Calculated properties

Calculations on Pb3HfNb2O9 (Cmmm) (under biaxial strain of +0.5% in the (001) plane) with r2SCAN meta-GGA yield a longest distance from Nb to its first shell of neighbours of 2.058 Å and a strain normal to the (001) plane of -0.323 %. Calculations on ordered Ta0.2Nb0.8N (Cm) (under biaxial strain of -1.5% in the (001) plane) with r2SCAN meta-GGA yield a longest distance from Nb to its first shell of neighbours of 2.259 Å and a strain normal to the (001) plane of 0.952 %. Calculations on Nb2W5 (C2/m) (-1% biaxial strain in the (010) plane) with DFT (PBEsol) yield a longest distance from Nb to its first shell of neighbours of 2.772 Å and a strain normal to the (010) plane of 0.917 %. Calculations on NbW2Mo (Pmmm) with DFT (PBE) yield a longest distance from Nb to its first shell of neighbours of 2.782 Å. Calculations on ordered NbAs0.5P0.5 (Cm) (uniaxial [100] strain of -1.5%) with r2SCAN meta-GGA yield a longest distance from Nb to its first shell of neighbours of 2.632 Å and a mean transverse strain of 0.391 %. Calculations on ordered Zr0.5Ti0.5Nb2N3 (C2) (under biaxial strain of +0.8% in the (001) plane) with r2SCAN meta-GGA yield a longest distance from Nb to its first shell of neighbours of 2.312 Å and a strain normal to the (001) plane of -0.793 %. With DFT (PBEsol), we obtain for NbWO5 (Amm2) a longest distance from Nb to its first shell of neighbours of 1.995 Å. Calculations on NbWMo2 (P2/m) (under biaxial strain of -2% in the (001) plane) with DFT (PBE) yield a longest distance from Nb to its first shell of neighbours of 2.838 Å and a strain normal to the (001) plane of 2.124 %. Calculations on yttrium niobate (P21) (uniaxial [001] strain of +1.5%) with DFT (PBEsol) yield a longest distance from Nb to its first shell of neighbours of 2.184 Å and a mean transverse strain of -0.302 %. With r2SCAN+D3(BJ), we obtain for NbReS2Te2 (Pmn21) (-1.2% biaxial strain in the (001) plane) a longest distance from Nb to its first shell of neighbours of 2.869 Å and a strain normal to the (001) plane of 1.011 %. With DFT (PBEsol), we obtain for ordered LiTa0.5Nb0.5O3 (Amm2) (under 5 GPa pressure) a longest distance from Nb to its first shell of neighbours of 1.964 Å and a change in volume of -6.166 %. With DFT (PBEsol), we obtain for TiNbCo4 (Pmma) a longest distance from Nb to its first shell of neighbours of 2.891 Å. With DFT (PBE), we obtain for Ta2NbSi6 (C222) (under biaxial strain of -1% in the (001) plane) a longest distance from Nb to its first shell of neighbours of 2.809 Å and a strain normal to the (001) plane of 0.354 %. With DFT (PBE), we obtain for niobium dioxide (C2/m) (under biaxial strain of +2.25% in the (001) plane) a longest distance from Nb to its first shell of neighbours of 2.585 Å and a strain normal to the (001) plane of -1.490 %. Calculations on Ti2NbCo9 (Cmmm) with r2SCAN meta-GGA yield a longest distance from Nb to its first shell of neighbours of 2.537 Å. With r2SCAN meta-GGA, we obtain for ZrTi2NbSi8 (Pm) (uniaxial [100] strain of -1%) a longest distance from Nb to its first shell of neighbours of 2.899 Å and a mean transverse strain of 0.289 %. Calculations on Ta5Nb (P2/m) (under biaxial strain of +1.5% in the (001) plane) with r2SCAN meta-GGA yield a longest distance from Nb to its first shell of neighbours of 2.908 Å and a strain normal to the (001) plane of -1.627 %. With PBE+D3(BJ), we obtain for ordered Ta0.5Nb0.5WS4 (Pmm2) (under biaxial strain of +3% in the (010) plane) a longest distance from Nb to its first shell of neighbours of 2.496 Å and a strain normal to the (010) plane of -0.701 %. Calculations on TaNb7C8 (P2/m) (+1% biaxial strain in the (001) plane) with DFT (PBEsol) yield a longest distance from Nb to its first shell of neighbours of 2.241 Å and a strain normal to the (001) plane of -0.712 %. With r2SCAN meta-GGA, we obtain for Nb2Se3 (P21/m) (under biaxial strain of -1.5% in the (001) plane) a longest distance from Nb to its first shell of neighbours of 2.962 Å and a strain normal to the (001) plane of 1.117 %. Calculations on TaNb3C4 (Pmm2) (+2.4% biaxial strain in the (100) plane) with DFT (PBEsol) yield a longest distance from Nb to its first shell of neighbours of 2.373 Å and a strain normal to the (100) plane of -1.383 %. Calculations on ordered Ta0.5Nb0.5N (Pmm2) (under biaxial strain of -1% in the (010) plane) with DFT (PBE) yield a longest distance from Nb to its first shell of neighbours of 2.233 Å and a strain normal to the (010) plane of 0.571 %. With DFT (PBEsol), we obtain for sodium niobate (Amm2) (uniaxial [010] strain of -2%) a longest distance from Nb to its first shell of neighbours of 2.096 Å and a mean transverse strain of 0.593 %. With DFT (PBE), we obtain for HfZrNb2O8 (Pmm2) a longest distance from Nb to its first shell of neighbours of 2.043 Å. Calculations on TiNb2CN2 (Imm2) (uniaxial [001] strain of +2.25%) with DFT (PBEsol) yield a longest distance from Nb to its first shell of neighbours of 2.242 Å and a mean transverse strain of -0.609 %. Calculations on Ti2NbMoS8 (C2/m) (under biaxial strain of +1% in the (100) plane) with DFT (PBEsol) yield a longest distance from Nb to its first shell of neighbours of 2.449 Å and a strain normal to the (100) plane of -0.862 %. With r2SCAN meta-GGA, we obtain for Ti2Nb3Mo3 (Pmm2) (under biaxial strain of +1.2% in the (010) plane) a longest distance from Nb to its first shell of neighbours of 3.404 Å and a strain normal to the (010) plane of -1.462 %. With DFT (PBEsol), we obtain for ordered Ta0.25Nb0.75N (Imm2) (under biaxial strain of -2.4% in the (001) plane) a longest distance from Nb to its first shell of neighbours of 2.194 Å and a strain normal to the (001) plane of 1.596 %. With DFT (PBE), we obtain for HfTa3NbC5 (Imm2) (under biaxial strain of -0.75% in the (001) plane) a longest distance from Nb to its first shell of neighbours of 2.248 Å and a strain normal to the (001) plane of 0.431 %. With DFT (PBEsol), we obtain for Ti5Nb2NiSi8 (Pm) (+2% biaxial strain in the (001) plane) a longest distance from Nb to its first shell of neighbours of 2.761 Å and a strain normal to the (001) plane of -2.369 %. With DFT-LDA, we obtain for TaNbO5 (Pmn21) (+0.5% uniaxial strain along [010]) a longest distance from Nb to its first shell of neighbours of 2.193 Å and a mean transverse strain of -0.096 %. With r2SCAN meta-GGA, we obtain for TiNb3O8 (Immm) (under 16 GPa pressure) a longest distance from Nb to its first shell of neighbours of 2.128 Å and a change in volume of -5.503 %.